r2SCAN meta-GGA gives the (001) facet of tetragonal Hf5Ge3 [I4/mcm] a WF of 3.61 eV.
r2SCAN meta-GGA predicts that the (100) facet of triclinic Li2Cu3 [P-1] has a WF of 3.10 eV.
r2SCAN meta-GGA gives the (100) surface of A15 Mo3Al [Pm-3n] a WF of 4.28 eV.
r2SCAN meta-GGA predicts that the (112) facet of tetragonal Nb2Co [I4/mcm] (non-spin-polarized) has a WF of 4.09 eV.
r2SCAN meta-GGA predicts that the (0001) facet of trigonal ScCu2P2 [P-3m1] has a WF of 5.24 eV.
r2SCAN meta-GGA predicts that the (10-12) facet of hexagonal V5P3 [P6_3/mcm] has a WF of 4.42 eV.
r2SCAN meta-GGA predicts that the (001) facet of orthorhombic La3Si4 [Immm] has a WF of 2.32 eV.
DFT (PBEsol) gives the (20-3) facet of monoclinic Sc4Zn [C2/m] a WF of 3.63 eV.
r2SCAN meta-GGA predicts that the (0001) facet of hexagonal Y5Pb3 [P6_3/mcm] has a WF of 2.60 eV.
r2SCAN meta-GGA predicts that the (10-10) facet of hexagonal Th2PbC [P6_3/mmc] has a WF of 2.92 eV.
DFT (PBEsol) predicts that the (111) surface of NdNiSiN [P4/nmm] (no spin) has a WF of 3.40 eV.
r2SCAN meta-GGA gives the (118) facet of tetragonal SrMgBi2 [I4/mmm] a WF of 3.48 eV.
r2SCAN meta-GGA gives the (201) facet of orthorhombic YRhGa [Pnma] a WF of 3.57 eV.
r2SCAN+rVV10 predicts that the (10-11) facet of rhombohedral Ac2Ga2Te [R-3m] has a WF of 2.61 eV.
r2SCAN meta-GGA predicts that the (01-12) facet of trigonal Sc2NbN3 [P-3m1] has a WF of 2.49 eV.
r2SCAN+rVV10 predicts that the (01-18) surface of Y3N2 [R-3m] has a WF of 2.41 eV.
r2SCAN meta-GGA predicts that the (10-10) facet of trigonal Sc3AgGa2 [P-3m1] has a WF of 3.55 eV.
r2SCAN meta-GGA predicts that the (10-1) surface of η2-CuAl [C2/m] has a WF of 4.41 eV.
r2SCAN meta-GGA predicts that the (110) facet of cubic V3Ga2N [P4_132] has a WF of 4.39 eV.
r2SCAN+rVV10 gives the (0001) facet of hexagonal HfZn3 [P6_3/mmc] a WF of 4.02 eV.
r2SCAN meta-GGA predicts that the (011) facet of orthorhombic Mn3Sn2 [Pnma] has a WF of 4.27 eV.
r2SCAN meta-GGA predicts that the (310) facet of tetragonal Sc5N4 [I4/m] has a WF of 2.41 eV.
r2SCAN meta-GGA gives the (0001) surface of Y5Si3H [P63/mcm] a WF of 2.63 eV.
r2SCAN meta-GGA predicts that the (111) facet of cubic Ta3Al [Pm-3n] has a WF of 3.96 eV.
r2SCAN meta-GGA gives the (011) surface of Ni3PdSi4 [P21/m] (no spin) a WF of 4.70 eV.
r2SCAN meta-GGA predicts that the (100) surface of PrPd4Sb2 [P42/mnm] has a WF of 3.21 eV.
r2SCAN meta-GGA predicts that the (211) surface of BaCd [Pm-3m] has a WF of 2.37 eV.
r2SCAN meta-GGA predicts that the (102) facet of ThCr2Si2-type LaCo2Si2 has a WF of 4.05 eV.
r2SCAN meta-GGA predicts that the (100) facet of cubic BiPdTe [P2_13] has a WF of 4.50 eV.
r2SCAN meta-GGA predicts that the (11-2) facet of monoclinic Zr2NiSi [P2_1/m] (non-spin-polarized) has a WF of 4.10 eV.
r2SCAN meta-GGA predicts that the (013) facet of orthorhombic HfNb2Mo [Immm] has a WF of 3.71 eV.
r2SCAN meta-GGA gives the (10-13) facet of hexagonal Y2NiP2 [P6_3/mmc] (non-spin-polarized) a WF of 3.84 eV.